crystal & symmetry & functional & remark & magnetic moment [μB/atom] \\
\hline
europium nickel silicide EuNiSi$_{2}$ & No. 63 & r2SCAN & not the ground state & 1.70 \\